BaSnO3 (Imma), In substituting for Sn, 1 in 6 by r²SCAN (remark: doubtful) -> substitution energy 2.2 eV